{"compound": "isolated neutral Pd–Cd atom pair", "system": "lowest electronic state found, positive when Cd carries the partial positive charge", "method": "scalar-relativistic r²SCAN", "dipole moment (1.4 Å apart) [D]": -0.27, "dipole moment (1.5 Å apart) [D]": -0.38, "dipole moment (1.6 Å apart) [D]": -0.27, "dipole moment (1.8 Å apart) [D]": 0.02, "dipole moment (2 Å apart) [D]": 0.17, "dipole moment (2.2 Å apart) [D]": 0.24}
{"compound": "gaseous BHCl2", "method": "PBE0-D3(BJ)", "dipole moment [D]": 0.47, "HOMO energy [eV]": -9.27, "calculated HOMO-LUMO gap [eV]": 7.47, "zero-point energy [kJ/mol]": 39.0, "standard entropy at 298 K [J/(mol K)]": 268, "harmonic wavenumber of the strongest infrared band [cm-1]": 1095}
{"compound": "gaseous SiHClI", "system": "name: chloroiodosilyl radical", "method": "ωB97M-V without VV10//ωB97X-D3(BJ)", "dipole moment [D]": 0.89}
{"compound": "isolated neutral Si–Ti atom pair", "system": "lowest electronic state found, positive when Ti carries the partial positive charge", "method": "scalar-relativistic r²SCAN", "dipole moment (1 Å apart) [D]": 2.76, "dipole moment (1.1 Å apart) [D]": 2.83, "dipole moment (1.2 Å apart) [D]": 3.07, "dipole moment (1.3 Å apart) [D]": 3.22, "dipole moment (1.4 Å apart) [D]": 3.36, "dipole moment (1.5 Å apart) [D]": 1.24}
{"compound": "gaseous Ta(OEt)", "system": "name: ethoxotantalum", "method": "ωB97M-V without VV10//ωB97X-D3(BJ)", "dipole moment [D]": 2.13}
{"compound": "gaseous Ge(NHtBu)4", "method": "PBE0-D3(BJ)", "dipole moment [D]": 0.86, "HOMO energy [eV]": -6.13, "calculated HOMO-LUMO gap [eV]": 5.81, "zero-point energy [kJ/mol]": 1455.4, "standard entropy at 298 K [J/(mol K)]": 754, "harmonic wavenumber of the strongest infrared band [cm-1]": 1262}
{"compound": "gaseous CrMe2", "system": "name: dimethylchromium", "method": "ωB97M-V without VV10//ωB97X-D3(BJ)", "dipole moment [D]": 2.60}
{"compound": "gaseous V(NiPr2)4", "method": "PBE0-D3(BJ)", "dipole moment [D]": 0.33, "HOMO energy [eV]": -5.48, "calculated HOMO-LUMO gap [eV]": 4.69, "zero-point energy [kJ/mol]": 2057.7, "standard entropy at 298 K [J/(mol K)]": 927, "harmonic wavenumber of the strongest infrared band [cm-1]": 3051}
{"compound": "gaseous Si(SH)3", "system": "name: tris(sulfanyl)silicon", "method": "ωB97M-V without VV10//ωB97X-D3(BJ)", "dipole moment [D]": 1.46}
{"compound": "isolated neutral Be–Cs atom pair", "system": "lowest electronic state found, positive when Cs carries the partial positive charge", "method": "scalar-relativistic r²SCAN", "dipole moment (2.6 Å apart) [D]": 7.70, "dipole moment (2.8 Å apart) [D]": 8.22, "dipole moment (3 Å apart) [D]": 8.84, "dipole moment (3.25 Å apart) [D]": 4.00}
{"compound": "gaseous HfC10H27N3Si, the monomer of Hf2(C6H15NSi)2(NMe2)4 (C6H15NSi has SMILES CC(C)(C)[Si](C)(C)[N-2])", "system": "from the crystal with space group P21/c, 2 formula units per primitive cell", "method": "rev-vdW-DF2", "dipole moment [D]": 5.32}
{"compound": "gaseous Ru(EtCp)Me(CO)2", "system": "name: dicarbonyl(ethylcyclopentadienyl)(methyl)ruthenium", "method": "ωB97M-V without VV10//ωB97X-D3(BJ)", "dipole moment [D]": 3.47}
{"compound": "gaseous Ni(C2Me2)(CO)2", "system": "name: (2-butyne)dicarbonylnickel", "method": "ωB97M-V without VV10//ωB97X-D3(BJ)", "dipole moment [D]": 1.82}
{"compound": "gaseous ReH", "system": "name: rhenium monohydride", "method": "ωB97M-V without VV10//ωB97X-D3(BJ)", "dipole moment [D]": 1.36}
{"compound": "gaseous YH", "system": "name: yttrium monohydride", "method": "ωB97M-V without VV10//ωB97X-D3(BJ)", "dipole moment [D]": 1.94}
{"compound": "gaseous [Ga(NEtMe)3]2", "method": "PBE0-D3(BJ)", "dipole moment [D]": 0.36, "HOMO energy [eV]": -5.48, "calculated HOMO-LUMO gap [eV]": 5.20, "zero-point energy [kJ/mol]": 1749.7, "standard entropy at 298 K [J/(mol K)]": 925, "harmonic wavenumber of the strongest infrared band [cm-1]": 2956}
{"compound": "gaseous Ni(CH3C(O)CHC(CH2)O)(acac)", "system": "acac: acetylacetonate", "method": "ωB97X-D3(BJ)", "remark": "a ground state's spin is unsure", "dipole moment [D]": 1.26}
{"compound": "isolated neutral Na–Mg atom pair", "system": "lowest electronic state found, positive when Mg carries the partial positive charge", "method": "scalar-relativistic r²SCAN", "dipole moment (0.35 Å apart) [D]": -1.03, "dipole moment (0.4 Å apart) [D]": -1.12, "dipole moment (0.45 Å apart) [D]": -1.17, "dipole moment (0.5 Å apart) [D]": -1.19, "dipole moment (0.6 Å apart) [D]": 0.12, "dipole moment (0.7 Å apart) [D]": 0.08}
{"compound": "gaseous MoSCl3", "system": "name: trichlorosulfidomolybdenum", "method": "ωB97M-V without VV10//ωB97X-D3(BJ)", "dipole moment [D]": 1.11}
{"compound": "gaseous HfBr3", "system": "name: hafnium tribromide", "method": "ωB97M-V without VV10//ωB97X-D3(BJ)", "dipole moment [D]": 0.00}
{"compound": "gaseous ZnEt2(C2H4)", "method": "PBE0-D3(BJ)", "dipole moment [D]": 0.58, "HOMO energy [eV]": -6.39, "calculated HOMO-LUMO gap [eV]": 5.74, "zero-point energy [kJ/mol]": 475.1, "standard entropy at 298 K [J/(mol K)]": 466, "harmonic wavenumber of the strongest infrared band [cm-1]": 3023}
{"compound": "gaseous Nb(OMe)5", "method": "PBE0-D3(BJ)", "dipole moment [D]": 0.94, "HOMO energy [eV]": -7.63, "calculated HOMO-LUMO gap [eV]": 6.63, "zero-point energy [kJ/mol]": 549.4, "standard entropy at 298 K [J/(mol K)]": 574, "harmonic wavenumber of the strongest infrared band [cm-1]": 1137}
{"compound": "gaseous BiCl2(SMe)", "method": "PBE0-D3(BJ)", "dipole moment [D]": 2.20, "HOMO energy [eV]": -7.30, "calculated HOMO-LUMO gap [eV]": 5.13, "zero-point energy [kJ/mol]": 107.9, "standard entropy at 298 K [J/(mol K)]": 399, "harmonic wavenumber of the strongest infrared band [cm-1]": 317}
{"compound": "gaseous MoF", "system": "name: molybdenum monofluoride", "method": "ωB97M-V without VV10//ωB97X-D3(BJ)", "dipole moment [D]": 3.57}